According to r2SCAN, Zn2PtRhTi2 (P-6m2) has a density of states within about 0.2 eV of the Fermi energy of 0.800 states/eV per atom, a modulus of rigidity (Hill average) of 47.20 GPa, an isotropic Young's modulus in the Voigt–Reuss–Hill (VRH) scheme of 129.8 GPa, a C11 of 279.1 GPa, a C12 of 171.0 GPa and a C13 of 97.89 GPa.